compound & symmetry & functional & V/N [A^3/atom] \\
\hline
GaNi₂Y & Pnma & PBE & 16 \\